formula & space group & case & theory & result & experiment \\
\hline
stannite copper zinc germanium sulfide & I$\bar{4}$2m, No. 121 & [001], [100] shear strain component = +4.5% & HSE06 & optical absorption threshold at 10 per micron 2.511 eV; optical reflectivity at a wavelength of 589 nm 24.85 %; real refractive index (589 nm) 2.974; extinction coefficient at 589 nm 0.191; real refractive index (193 nm) 2.579; extinction coefficient at 193 nm 1.437 & unstrained Cu2ZnGeS4 (phase not stated): refractive index = 2.65 (at 886 nm, at photon energy 1.4 eV) \\
Ti$_{3}$CrCN & Amm2, No. 38 & spin spiral, turn angle 120° & r²SCAN & mean density of states in a window of roughly ±0.4 eV centred on E$_{F}$ 0.480 states/eV per atom; largest on-site spin moment 1.193 μB & - \\
Sc$_{2}$CoGaGe & C2/m, No. 12 & - & GGA-PBEsol & average volume per atom 17 Å^3/atom & - \\
Bi2S3 & P21/c & - & r2SCAN+D3(BJ) & density 6.719 g/cm^3; ⟨d$_{NN}$⟩ 2.623 angstrom; cell parameter a 3.942 angstrom; b lattice parameter 9.706 angstrom; unit-cell edge length c 13.86 angstrom; interaxial angle β in the conventional cell 106.5 deg & Bi2S3 (bismuthinite, Pnma): density = 6.81 g/cm³ (mineral, from specific gravity) \\